DFT results

Calculations on Mo [No. 229] (stretched along [210], otherwise unconstrained) with r²SCAN yield a distance between the Mo-Mo neighbours that the load stretches most (at 0% tensile strain) of 3.151 Å, a distance between the Mo-Mo neighbours that the load stretches most (at 1% tensile strain) of 3.171 Å, a distance between the Mo-Mo neighbours that the load stretches most (at 2.5% tensile strain) of 3.200 Å, a distance between the Mo-Mo neighbours that the load stretches most (at 5% tensile strain) of 3.252 Å, a distance between the Mo-Mo neighbours that the load stretches most (at 7.5% tensile strain) of 3.306 Å and a distance between the Mo-Mo neighbours that the load stretches most (at 10% tensile strain) of 3.364 Å.